crystal & symmetry & method & correction by the RPA to the formation energy [eV per atom] \\
\hline
H8 Rh3 & #139 & derived from our DFT code (r2SCAN) and from the RPA on formation and cohesion (on PBE's orbitals) & 0.14 \\
H1 N1 Zr1 & #216 & derived from our DFT code (r2SCAN) and from the RPA on formation and cohesion (on PBE's orbitals) & 0.15 \\
caesium hexachloroniobate(V) & #216 & derived from our DFT code (r2SCAN) and from the RPA on formation and cohesion (on PBE's orbitals) & 0.15 \\
CsCl-type nickel monoaluminide & - & derived from our DFT code (r2SCAN) and from the RPA on formation and cohesion (on PBE's orbitals) & 0.08 \\
half-Heusler TiPtSn & F-43m & derived from our DFT code (r2SCAN) and from the RPA on formation and cohesion (on PBE's orbitals) & 0.03 \\
CsNbN2 & I-42d & derived from our DFT code (r2SCAN) and from the RPA on formation and cohesion (on PBE's orbitals) & 0.22 \\
rock-salt ScP & Fm-3m & derived from our DFT code (r2SCAN) and from the RPA on formation and cohesion (on PBE's orbitals) & 0.08 \\
cubic perovskite CaNiH$_{3}$ & - & derived from our DFT code (r2SCAN) and from the RPA on formation and cohesion (on PBE's orbitals) & 0.13 \\
As2 Co1 Ni1 & #164 & derived from our DFT code (r2SCAN) and from the RPA on formation and cohesion (on PBE's orbitals) & -0.04 \\
rock-salt scandium monobismuthide & - & derived from our DFT code (r2SCAN) and from the RPA on formation and cohesion (on PBE's orbitals) & 0.05 \\
N2 Sc1 Ti1 & #166 & derived from ABINIT (r2SCAN) and from the RPA on formation and cohesion (on PBE's orbitals) & 0.15 \\
NiH & Fm-3m & derived from our DFT code (r2SCAN) and from the RPA on formation and cohesion (on PBE's orbitals) & 0.07 \\
B1 scandium monoarsenide & - & derived from our DFT code (r2SCAN) and from the RPA on formation and cohesion (on PBE's orbitals) & 0.12 \\
titanium monosulphide & #194 & derived from our DFT code (r2SCAN) and from the RPA on formation and cohesion (on PBE's orbitals) & 0.04 \\
half-Heusler titanium nickel stannide & #216 & derived from our DFT code (r2SCAN) and from the RPA on formation and cohesion (on PBE's orbitals) & -0.01 \\